B1 MgO, Cu substituting for Mg, charge +1, spin 1, about Oh symmetry, nucleus: Cu with 6 O at 2.03 Å, part of the defect and with the most spin | HSE06 (remark: transition-metal guests' couplings missed their lab check; much of the isotropic part may be the PAW potential's error; the orbital term is left out, and may be large) | smallest-magnitude principal value of the ⁶³Cu hyperfine tensor: -303 MHz | principal copper-63 hyperfine component of intermediate magnitude: -303 MHz | principal value of A(⁶³Cu) with the largest magnitude: -303 MHz | A_iso^core(⁶³Cu): -158 MHz